Calculated properties

When RbSrCl3 (Pnma) is calculated with r2SCAN+rVV10 shifted to the HSE06 gap, the E$_{onset}$ (direct absorption, α = 1/μm) is 6.83 eV, the calculated absorption edge offset above E$_{g}$ is 0.04 eV, the E$_{onset}$ (direct absorption, α = 10/μm) is 7.60 eV, the α$_{dir}$(589 nm) is 0.00 per μm and the ideal PCE at 0.5 μm absorber thickness (direct transitions only) is 0.0 %.

We ran r2SCAN shifted to the HSE06 gap on AmB$_{3}$F$_{12}$ (P6$_{3}$/m) and found that its E$_{onset}$ (direct absorption, α = 1/μm) is 6.20 eV, its calculated absorption edge offset above E$_{g}$ is 2.45 eV, its E$_{onset}$ (direct absorption, α = 10/μm) is 9.77 eV, its α$_{dir}$(589 nm) is 0.00 per μm and its ideal PCE at 0.5 μm absorber thickness (direct transitions only) is 0.1 %.

We ran r2SCAN+U shifted to the HSE06 gap on Li5MnOF5 (P-6m2) and found that its E$_{onset}$ (direct absorption, α = 1/μm) is 3.84 eV, its calculated absorption edge offset above E$_{g}$ is 0.27 eV, its E$_{onset}$ (direct absorption, α = 10/μm) is 6.23 eV, its α$_{dir}$(589 nm) is 0.00 per μm and its ideal PCE at 0.5 μm absorber thickness (direct transitions only) is 0.2 %.

When Nd$_{2}$O$_{6}$Te (P2$_{1}$2$_{1}$2$_{1}$) is calculated with r2SCAN shifted to the HSE06 gap (remark: 4f levels left out), the E$_{onset}$ (direct absorption, α = 1/μm) is 5.42 eV, the calculated absorption edge offset above E$_{g}$ is 0.38 eV, the E$_{onset}$ (direct absorption, α = 10/μm) is 6.03 eV, the α$_{dir}$(589 nm) is 0.00 per μm and the ideal PCE at 0.5 μm absorber thickness (direct transitions only) is 0.0 %.

When γII-FeLi$_{2}$O$_{4}$Si is calculated with r2SCAN+U shifted to the HSE06 gap, the E$_{onset}$ (direct absorption, α = 1/μm) is 4.09 eV, the calculated absorption edge offset above E$_{g}$ is 0.34 eV, the E$_{onset}$ (direct absorption, α = 10/μm) is 5.64 eV, the α$_{dir}$(589 nm) is 0.00 per μm and the ideal PCE at 0.5 μm absorber thickness (direct transitions only) is 0.0 %.

We ran r2SCAN+rVV10 shifted to the HSE06 gap on Rb$_{2}$S$_{6}$Tb$_{2}$Zr (C2/m) (remark: 4f levels left out) and found that its E$_{onset}$ (direct absorption, α = 1/μm) is 3.44 eV, its calculated absorption edge offset above E$_{g}$ is 0.65 eV, its E$_{onset}$ (direct absorption, α = 10/μm) is 3.56 eV, its α$_{dir}$(589 nm) is 0.00 per μm and its ideal PCE at 0.5 μm absorber thickness (direct transitions only) is 1.4 %.

When BiIO$_{3}$Te (P2$_{1}$/c) is calculated with r2SCAN+rVV10 shifted to the HSE06 gap, the E$_{onset}$ (direct absorption, α = 1/μm) is 3.56 eV, the calculated absorption edge offset above E$_{g}$ is 0.26 eV, the E$_{onset}$ (direct absorption, α = 10/μm) is 3.94 eV, the α$_{dir}$(589 nm) is 0.00 per μm and the ideal PCE at 0.5 μm absorber thickness (direct transitions only) is 1.2 %.

When C7H17EuO11 (P-1) is calculated with r2SCAN+rVV10 shifted to the HSE06 gap, the E$_{onset}$ (direct absorption, α = 1/μm) is 3.17 eV, the calculated absorption edge offset above E$_{g}$ is 0.00 eV, the E$_{onset}$ (direct absorption, α = 10/μm) is 3.20 eV, the α$_{dir}$(589 nm) is 0.00 per μm and the ideal PCE at 0.5 μm absorber thickness (direct transitions only) is 2.9 %.

When Br$_{4}$CdKRb (P2$_{1}$/m) is calculated with r2SCAN+rVV10 shifted to the HSE06 gap, the E$_{onset}$ (direct absorption, α = 1/μm) is 4.45 eV, the calculated absorption edge offset above E$_{g}$ is 0.06 eV, the E$_{onset}$ (direct absorption, α = 10/μm) is 5.15 eV, the α$_{dir}$(589 nm) is 0.00 per μm and the ideal PCE at 0.5 μm absorber thickness (direct transitions only) is 0.0 %.

When MnPaAsO6 (P-31c) is calculated with r2SCAN+U shifted to the HSE06 gap, the E$_{onset}$ (direct absorption, α = 1/μm) is 4.07 eV, the calculated absorption edge offset above E$_{g}$ is 0.01 eV, the E$_{onset}$ (direct absorption, α = 10/μm) is 4.21 eV, the α$_{dir}$(589 nm) is 0.00 per μm and the ideal PCE at 0.5 μm absorber thickness (direct transitions only) is 0.0 %.

When AgCl$_{4}$FeNa (I2$_{1}$2$_{1}$2$_{1}$) is calculated with r2SCAN+U shifted to the HSE06 gap, the E$_{onset}$ (direct absorption, α = 1/μm) is 3.60 eV, the calculated absorption edge offset above E$_{g}$ is 0.08 eV, the E$_{onset}$ (direct absorption, α = 10/μm) is 4.04 eV, the α$_{dir}$(589 nm) is 0.00 per μm and the ideal PCE at 0.5 μm absorber thickness (direct transitions only) is 0.7 %.

When C$_{7}$H$_{9}$NOS (P2$_{1}$/c) is calculated with r2SCAN+rVV10 shifted to the HSE06 gap, the E$_{onset}$ (direct absorption, α = 1/μm) is 4.71 eV, the calculated absorption edge offset above E$_{g}$ is 0.01 eV, the E$_{onset}$ (direct absorption, α = 10/μm) is 4.83 eV, the α$_{dir}$(589 nm) is 0.00 per μm and the ideal PCE at 0.5 μm absorber thickness (direct transitions only) is 0.0 %.

When ilmenite CdTiO3 (R-3) is calculated with r2SCAN shifted to the HSE06 gap, the E$_{onset}$ (direct absorption, α = 1/μm) is 4.76 eV, the calculated absorption edge offset above E$_{g}$ is 0.10 eV, the E$_{onset}$ (direct absorption, α = 10/μm) is 5.01 eV, the α$_{dir}$(589 nm) is 0.00 per μm and the ideal PCE at 0.5 μm absorber thickness (direct transitions only) is 0.0 %.

We ran r2SCAN shifted to the HSE06 gap on F$_{6}$K$_{3}$Rh (C2/m) and found that its E$_{onset}$ (direct absorption, α = 1/μm) is 4.78 eV, its calculated absorption edge offset above E$_{g}$ is 0.07 eV, its E$_{onset}$ (direct absorption, α = 10/μm) is 8.10 eV, its α$_{dir}$(589 nm) is 0.00 per μm and its ideal PCE at 0.5 μm absorber thickness (direct transitions only) is 0.0 %.

We ran r2SCAN shifted to the HSE06 gap on Pr(HCO$_{2}$)$_{3}$ (R3m) (remark: 4f levels left out) and found that its E$_{onset}$ (direct absorption, α = 1/μm) is 6.25 eV, its calculated absorption edge offset above E$_{g}$ is 0.18 eV, its E$_{onset}$ (direct absorption, α = 10/μm) is 7.07 eV, its α$_{dir}$(589 nm) is 0.00 per μm and its ideal PCE at 0.5 μm absorber thickness (direct transitions only) is 0.0 %.

When CoF$_{6}$MgZn (P$\bar{3}$1c) is calculated with r2SCAN+U shifted to the HSE06 gap, the E$_{onset}$ (direct absorption, α = 1/μm) is 6.87 eV, the calculated absorption edge offset above E$_{g}$ is 1.61 eV, the E$_{onset}$ (direct absorption, α = 10/μm) is 8.01 eV, the α$_{dir}$(589 nm) is 0.00 per μm and the ideal PCE at 0.5 μm absorber thickness (direct transitions only) is 0.0 %.

When berlinite (AlO$_{4}$P) (P3$_{1}$21) is calculated with r2SCAN shifted to the HSE06 gap, the E$_{onset}$ (direct absorption, α = 1/μm) is 9.05 eV, the calculated absorption edge offset above E$_{g}$ is 1.34 eV, the E$_{onset}$ (direct absorption, α = 10/μm) is 9.58 eV, the α$_{dir}$(589 nm) is 0.00 per μm and the ideal PCE at 0.5 μm absorber thickness (direct transitions only) is 0.0 %.

We ran r2SCAN+rVV10 shifted to the HSE06 gap on Cl$_{6}$LiNaPu (P$\bar{3}$1c) and found that its E$_{onset}$ (direct absorption, α = 1/μm) is 2.85 eV, its calculated absorption edge offset above E$_{g}$ is 0.12 eV, its E$_{onset}$ (direct absorption, α = 10/μm) is 4.05 eV, its α$_{dir}$(589 nm) is 0.00 per μm and its ideal PCE at 0.5 μm absorber thickness (direct transitions only) is 4.1 %.

We ran r2SCAN shifted to the HSE06 gap on AgF$_{8}$KY$_{2}$ (Pmmm) and found that its E$_{onset}$ (direct absorption, α = 1/μm) is 6.74 eV, its calculated absorption edge offset above E$_{g}$ is 1.23 eV, its E$_{onset}$ (direct absorption, α = 10/μm) is 8.18 eV, its α$_{dir}$(589 nm) is 0.00 per μm and its ideal PCE at 0.5 μm absorber thickness (direct transitions only) is 0.0 %.

When B$_{3}$Ba$_{3}$FO$_{9}$Zn$_{2}$ (Pnma) is calculated with r2SCAN shifted to the HSE06 gap, the E$_{onset}$ (direct absorption, α = 1/μm) is 6.01 eV, the calculated absorption edge offset above E$_{g}$ is 0.59 eV, the E$_{onset}$ (direct absorption, α = 10/μm) is 7.06 eV, the α$_{dir}$(589 nm) is 0.00 per μm and the ideal PCE at 0.5 μm absorber thickness (direct transitions only) is 0.0 %.

When O$_{7}$Si$_{2}$Tb$_{2}$ (P$\bar{1}$) is calculated with r2SCAN shifted to the HSE06 gap (remark: 4f levels left out), the E$_{onset}$ (direct absorption, α = 1/μm) is 6.93 eV, the calculated absorption edge offset above E$_{g}$ is 0.47 eV, the E$_{onset}$ (direct absorption, α = 10/μm) is 7.64 eV, the α$_{dir}$(589 nm) is 0.00 per μm and the ideal PCE at 0.5 μm absorber thickness (direct transitions only) is 0.0 %.

We ran r2SCAN shifted to the HSE06 gap on K3TmV2O8 (P-3m1) (remark: 4f levels left out) and found that its E$_{onset}$ (direct absorption, α = 1/μm) is 5.09 eV, its calculated absorption edge offset above E$_{g}$ is 0.11 eV, its E$_{onset}$ (direct absorption, α = 10/μm) is 5.38 eV, its α$_{dir}$(589 nm) is 0.00 per μm and its ideal PCE at 0.5 μm absorber thickness (direct transitions only) is 0.0 %.

We ran r2SCAN shifted to the HSE06 gap on Cs$_{4}$O$_{5}$U (I4/m) and found that its E$_{onset}$ (direct absorption, α = 1/μm) is 3.86 eV, its calculated absorption edge offset above E$_{g}$ is 0.05 eV, its E$_{onset}$ (direct absorption, α = 10/μm) is 4.35 eV, its α$_{dir}$(589 nm) is 0.00 per μm and its ideal PCE at 0.5 μm absorber thickness (direct transitions only) is 0.1 %.

When Al$_{4}$LaO$_{12}$Y$_{3}$ (R32) is calculated with r2SCAN shifted to the HSE06 gap, the E$_{onset}$ (direct absorption, α = 1/μm) is 6.79 eV, the calculated absorption edge offset above E$_{g}$ is 0.28 eV, the E$_{onset}$ (direct absorption, α = 10/μm) is 7.01 eV, the α$_{dir}$(589 nm) is 0.00 per μm and the ideal PCE at 0.5 μm absorber thickness (direct transitions only) is 0.0 %.